DFT results

compound  space group  system  theory  remark  result
reaction Ti(N(CH3)2)2Cl2* → Ti(N(CH3)2)2Cl* + Cl* on Al-terminated Al3Ti(110) precovered with 8.6 Cl per nm²  -  1.4 nm² cell  harmonic transition-state theory on rev-vdW-DF2  this method missed its lab check on clean surfaces' barriers; the surface itself rearranges; the layer rearranges into a higher form than its reference, and a lower one may exist; may include a further rebuilding of the surface; the layer is metastable; only an estimate, as no saddle converged; may be too fast, as any rise to the separated fragments isn't counted  200 °C forward rate constant, log10(k/s⁻¹) -5.7; 300 °C forward rate constant, log10(k/s⁻¹) -2.6; 400 °C forward rate constant, log10(k/s⁻¹) -0.4; log₁₀ of the reaction probability per gas-surface collision at 300 °C, without blocking by the layer -15.4
transition state for the gas-phase silylation reaction Ti(CH3)Cl3 + SiHCl3 → Ti(SiCl3)(CH3)Cl2 + HCl  -  singlet path  ωB97X-D3(BJ)  -  interatomic distance R(Ti-Cl) of the cleaving bond 2.46 Å; Mayer bond order (MBO) of the Ti–Cl bond being broken 0.63; interatomic distance R(H-Si) of the cleaving bond 1.96 Å; Mayer bond order (MBO) of the H–Si bond being broken 0.16; interatomic distance R(Ti-Si) of the incipient bond 2.67 Å; forming-bond Ti-Si Mayer BO 0.70
pristine β-Si3N4(0001)  -  surface N atom (bonded to 2 Si, and to Ga of the adsorbate; 0.3 Å below the adsorbate-free surface's top heavy atom; one of 3 alike) beside reacted GaEt3 (split into C2H5Ga (on N) and 2 × C2H5 (on Si)), coverage 0.67 per nm²  r2SCAN ΔSCF on r2SCAN+rVV10 geometries  its lab check passed, but had no case like this; the surface is metastable, as it has a lower form; other products may be lower  N 1s BE (vs. E_vac of the adsorbate-free surface, one-point calibration to experiment) 402.23 eV; ΔE_B(N 1s) relative to the substrate line -0.40 eV; N 1s XPS shift due to initial-state effects, measured from the substrate's own peak -0.12 eV; final-state relaxation term in BE(N 1s) − BE(substrate N 1s) -0.28 eV
adsorbate-free CoSi2(111) cut to expose an intact Si-Co-Si sandwich layer  -  C atom (in C4CoO4; bonded to O and Co, and to Co of the surface) of reacted Co2(CO)8 (split into 2 × C4CoO4 (on Co and Si)), coverage 0.91 per nm²  r2SCAN ΔSCF on r2SCAN+rVV10 geometries  not checked against measurements; other products may be lower  core-level C 1s binding-energy shift (relative to C bonded to O and Co in gaseous Co2(CO)8, a mean over 6 such atoms, after adding the adsorbate-free surface's work function) -2.76 eV; initial-state part of the C 1s shift (relative to C bonded to O and Co in gaseous Co2(CO)8, a mean over 6 such atoms, after adding the adsorbate-free surface's work function) 0.06 eV; final-state (screening) part of the C 1s shift (relative to C bonded to O and Co in gaseous Co2(CO)8, a mean over 6 such atoms, after adding the adsorbate-free surface's work function) -2.82 eV
H at a subsurface interstitial site of Al-terminated NiAl(100)  -  1.5 H atoms/nm², most stable site 2.15 to 4.3 Å deep  BEEF-vdW on rescaled rev-vdW-DF2 geometries  the same calculation in rev-vdW-DF2 missed its lab check on pure metals; the clean slab may be magnetic  E_abs = E(host + H) − E(host) − ½ E(H2, gas) 0.98 eV
surface-hydroxylated m-ZrO2(-111) (4.5 OH_br/nm²)  -  C atom (bonded to 2 F and C, and to O of the surface) of intact adsorbed hexafluorobutadiene, coverage 0.75 per nm²  r2SCAN ΔSCF on r2SCAN+rVV10 geometries  not checked against measurements  C 1s binding energy shift relative to C bonded to 2 F and C in gas-phase C4F6 -0.55 eV; C 1s chemical shift in the initial-state approximation, referenced to carbon bonded to 2 F and one C in the free C4F6 molecule 0.47 eV; relaxation contribution to the C 1s chemical shift, referenced to carbon bonded to 2 F and one C in the free C4F6 molecule -1.02 eV
monoclinic As2Te3  -  strontium at the arsenic position, on the 4i site with 6 Te neighbours at a mean 2.87 Å  DD-RSH-CAM  this charge state isn't settled  minimum Sr–Te interatomic distance in charge state +1 3.24 Å; displacement of Sr from the lattice site in charge state +1 0.77 Å; minimum Sr–Te interatomic distance in charge state -1 3.15 Å; displacement of Sr from the lattice site in charge state -1 0.18 Å
1T-HfS2  P-3m1  C on Hf's site  HSE06  -  (0/2+) CTL above the VBM 0.41 eV; (0/2+) CTL below the CBM 1.45 eV; (2-/0) CTL above the VBM 1.55 eV; (2-/0) CTL below the CBM 0.31 eV